GGA-PBE predicts that Ti4TaNb5 [P4/mmm] has a theoretical bandgap of 0.0 eV.
HSE predicts that bromargyrite (silver(I) bromide) has a theoretical bandgap of 2.0 eV. Experimentally, AgBr (Fm-3m) has a band gap of 2.7 eV (indirect).
r2SCAN+rVV10 predicts that monoclinic Cs3FeS3 [C2/m, No. 12] has a theoretical bandgap of 1.6 eV.
HSE predicts that monoclinic bromine nitrate [P2_1/m, No. 11] has a theoretical bandgap of 3.9 eV.